Simulation summary

crystal  symmetry  system  functional  remark  surface energy [J/m²]
Na$_{5}$NdO$_{4}$(121)  Immm  -  r2SCAN meta-GGA  -  0.58
Ho$_{2}$ScHfRe$_{6}$Os$_{2}$(01$\bar{1}$2)  P3m1  -  DFT (PBEsol)  -  2.73
Li5AlO4  Pmmn  (100) surface  r2SCAN meta-GGA  -  1.11
Bi$_{12}$AuTa$_{3}$O$_{28}$(1$\bar{1}$0)  P1  -  r2SCAN meta-GGA  perhaps lowered by a distortion  0.62
Mo4Cr4Mn4Si23  C2  (010) surface, no spin  r2SCAN meta-GGA  may be polar  2.10
Sc$_{6}$RuTe$_{2}$(21$\bar{3}$1)  P$\bar{6}$2m  -  DFT-LDA  -  1.31
X2-Y$_{2}$SiO$_{5}$(20$\bar{1}$)  -  -  r2SCAN meta-GGA  -  1.10
Ca2ThF6  P63/mmc  (11-20) surface  r2SCAN+rVV10  -  0.73
Ta$_{3}$C$_{2}$N(20$\bar{2}$3)  P6$_{3}$/mmc  -  r2SCAN meta-GGA  -  2.72
Ca2Sc2InO2  I4/mmm  (001) surface  r2SCAN meta-GGA  -  0.58
BaCuGe(201)  Pnma  -  r2SCAN meta-GGA  -  0.59
RhIrGe$_{2}$(100)  Pmn2$_{1}$  -  r2SCAN meta-GGA  -  1.67